Simulation summary

cubic Li3Cd [Fm-3m, #225], on the lattice of Li3Pt | LDA | D(E) averaged from about 0.2 eV below to about 0.2 eV above E_F: 0.363 states/eV per atom | avg. Fermi velocity v_F: 8.707 10⁵ m/s
In2GaAs2Sb [Cm], +1.6% biaxial strain in the (100) plane, other dimensions held | PBEsol | strain energy E_s: 5.369 meV per atom | mean in-plane stress σ_∥ (positive = tensile): 1.890 GPa
Co3Ni2Si10 [C2/m], -4.5% biaxial strain in the (001) plane | PET-OMat-S (machine-learned potential) | cell volume per atom: 12.4 Å³ per atom
trigonal CuZnO2 [P3m1, #156] | PBE (remark: doubtful) | spin polarisation of the electronic states near the Fermi level: -42.12 %
zinc-blende ZnSe [F-43m], +2% biaxial strain in the (001) plane | RPBE+D3 | strain energy E_s: 3.344 meV per atom | mean in-plane stress σ_∥ (positive = tensile): 1.239 GPa
tetragonal MnFe3 [P4/mmm, #123], +2% biaxial strain in the (100) plane | optB88-vdW | magnetic moment per atom: 1.79 Bohr magnetons per atom
orthorhombic Ti2NbHfSi4 [Pmmm, #47] | PET-OMat-S (machine-learned potential) (remark: without LO-TO splitting) | top zone-centre optical mode: 376 cm^-1
orthorhombic MnFe2Co2Ni7 [Amm2, #38], -3.6% biaxial strain in the (001) plane, other dimensions held | PBEsol | computed band gap: 0.00 eV